Calculated properties

[HSE06+SOC] orthorhombic RuTe2, valence-band holes: maximum PF/τ at 300 K = 4.8 ×10¹⁰ W/(m K² s), maximum PF/τ at 600 K = 13 ×10¹⁰ W/(m K² s), maximum PF/τ at 900 K = 23 ×10¹⁰ W/(m K² s)